DFT results

With DFT (r2SCAN), we obtain for Ge substituting for V in B2 VRu (space group Pm-3m) (12.5% Ge) a density of states within about 0.4 eV of the Fermi level of 1.269 states/eV per atom.

With rVV10, we obtain for Hf₃Ta₂Se₁₀ (space group C2/m) a density of states within about 0.4 eV of the Fermi level of 0.325 states/eV per atom.

With vdW-DF-C09, we obtain for a neutral selenium antisite on the indium site in Ta₂InSe₂S₂ (space group Cm) (35-atom simulation cell) a density of states within about 0.4 eV of the Fermi level of 0.448 states/eV per atom.

Calculations on an iridium-on-ruthenium substitution (site 2 of 2) in NbRu₃ (space group I4/mmm) (1 of 24 replaced) with hybrid DFT (HSE06) yield a density of states within about 0.4 eV of the Fermi level of 0.750 states/eV per atom.

Calculations on Ta₉VMo₆ (space group Cm) (near pair) with MS-PBEl yield a density of states within about 0.4 eV of the Fermi level of 0.907 states/eV per atom.

Calculations on Co4Ni3Pd (space group P-6m2) with DFT-PBEsol yield a density of states within about 0.4 eV of the Fermi level of 1.118 states/eV per atom, a spin polarisation near the Fermi level of -69.14 %, a largest spin moment on one atom of 1.702 μB, an orbital moment of the most magnetic element of 0.067 μB and an energy of mixing from CoNi and CoPd in the P-6m2 structure of 13.57 meV/atom.

With DFT (r2SCAN), we obtain for a chromium-on-ruthenium substitution in PdRuF₆ (space group R3̄) (1 of 4 replaced) (remark: doubtful) a density of states within about 0.4 eV of the Fermi level of 0.256 states/eV per atom and a net spin moment of the cell of 1.421 μB.

With MVS, we obtain for an antimony-on-chromium substitution in WCr₄Ga (space group F4̄3m) (1 of 16 replaced) a density of states within about 0.4 eV of the Fermi level of 0.656 states/eV per atom.

Calculations on LaIr₂Al₃ (space group Cmcm) with DFT (r2SCAN) yield a density of states within about 0.4 eV of the Fermi level of 0.439 states/eV per atom.

With DFT-PBEsol, we obtain for Zr2B (space group R-3m) a density of states within about 0.4 eV of the Fermi level of 0.680 states/eV per atom.

With r²SCAN+SOC, we obtain for HfV₈Mo₃ (space group P3m1) a density of states within about 0.4 eV of the Fermi level of 0.742 states/eV per atom.

Calculations on a hafnium-on-aluminum substitution in CsCl-type CoAl (Hf doping level: 12.5%) with DFT (r2SCAN) yield a density of states within about 0.4 eV of the Fermi level of 0.380 states/eV per atom, a spin polarisation near the Fermi level of 51.98 % and a largest spin moment on one atom of 0.366 μB.

With BLYP, we obtain for a vanadium-on-tantalum substitution in L12 TaRh₃ (1 of 8 replaced) a density of states within about 0.4 eV of the Fermi level of 0.656 states/eV per atom.

Calculations on a manganese-on-vanadium substitution in ZrNbV₄ (space group F4̄3m) (1 of 16 replaced) with vdW-DF-C09 yield a density of states within about 0.4 eV of the Fermi level of 1.410 states/eV per atom.

Calculations on an aluminum-on-germanium substitution in SrMn₂Ge₂ (space group I4/mmm) (1 of 10 replaced) with AM05 yield a density of states within about 0.4 eV of the Fermi level of 0.816 states/eV per atom, a spin polarisation near the Fermi level of -18.99 %, a net spin moment of the cell of 32.27 μB and a largest spin moment on one atom of 3.308 μB.

With r²SCAN+SOC, we obtain for a neutral Zr interstitial in Sc4ZrO (space group P-1) (36-atom cell) a density of states within about 0.4 eV of the Fermi level of 0.999 states/eV per atom.

Calculations on a zinc-on-germanium substitution (site 1 of 3) in La₂Cu₄Ge₃As (space group P4mm) (1 of 9 replaced) with DFT (r2SCAN) yield a density of states within about 0.4 eV of the Fermi level of 0.280 states/eV per atom.

Calculations on a neutral phosphorus antisite on the tin site in BaPd₄SnP₂ (space group P4/mmm) (32-atom simulation cell) with hybrid DFT (HSE06) yield a density of states within about 0.4 eV of the Fermi level of 0.453 states/eV per atom.

Calculations on a neutral rhodium vacancy (site 2 of 2) in Ba₅Rh₂Au (space group Fmmm) (32-atom simulation cell) with DFT (LDA) yield a density of states within about 0.4 eV of the Fermi level of 0.654 states/eV per atom.

Calculations on Ge₃Si₄C₃ (space group Cm) with DFT-PBEsol yield a density of states within about 0.4 eV of the Fermi level of 0.161 states/eV per atom.

With r²SCAN+SOC, we obtain for a chlorine-on-boron substitution in La₃Rh₉B₂Sb (space group P3̄m1) (1 of 4 replaced) a density of states within about 0.4 eV of the Fermi level of 0.590 states/eV per atom.

Calculations on HfNbTe₄ (space group P3̄m1) with rMS-RPBEl yield a density of states within about 0.4 eV of the Fermi level of 0.462 states/eV per atom.

With DFT (r2SCAN), we obtain for a neutral bismuth vacancy (site 1 of 4) in CaLa₂Bi₉ (space group P4/mmm) (24-atom simulation cell) a density of states within about 0.4 eV of the Fermi level of 0.577 states/eV per atom.

With rev-vdW-DF2, we obtain for TaPt2Se5Te (space group Cm) a density of states within about 0.4 eV of the Fermi level of 0.302 states/eV per atom.

Calculations on a neutral gallium antisite on the selenium site in ordered In₀.₈Ga₀.₂Te₀.₆Se₀.₄ (space group C2/m) (30-atom simulation cell) with DFT-PBEsol yield a density of states within about 0.4 eV of the Fermi level of 0.355 states/eV per atom.

With hybrid DFT (HSE06), we obtain for a silver-on-germanium substitution in hexagonal Mn₃Ge (space group P6₃/mmc) (1 of 6 replaced) a density of states within about 0.4 eV of the Fermi level of 0.454 states/eV per atom, a spin polarisation near the Fermi level of -45.93 %, a net spin moment of the cell of 72.62 μB and a largest spin moment on one atom of 4.155 μB.

Calculations on a neutral aluminum antisite on the gold site (8-fold site) in YAu₂Al₄Si (space group P4/nmm) (32-atom simulation cell) with DFT-PBEsol yield a density of states within about 0.4 eV of the Fermi level of 0.283 states/eV per atom.

Calculations on a neutral iridium vacancy (site 1 of 3) in ordered IrGa₀.₂Al₀.₈ (space group P4/mmm) (40-atom simulation cell) with HSE12s yield a density of states within about 0.4 eV of the Fermi level of 0.154 states/eV per atom.

With DFT-PBEsol, we obtain for a neutral Al vacancy in LaPd2Al3 (space group P6/mmm) (36-atom cell) a density of states within about 0.4 eV of the Fermi level of 0.510 states/eV per atom.

Calculations on La₂RuPt₃As₄ (space group P4̄m2) with DFT (r2SCAN) yield a density of states within about 0.4 eV of the Fermi level of 0.483 states/eV per atom.

Calculations on Ti3Si (space group Pm-3n) with DFT-PBEsol yield a density of states within about 0.4 eV of the Fermi level of 1.404 states/eV per atom.

Calculations on an arsenic-on-germanium substitution in SnCoGe (space group F4̄3m) (1 of 8 replaced) with hybrid DFT (HSE06) yield a density of states within about 0.4 eV of the Fermi level of 0.362 states/eV per atom.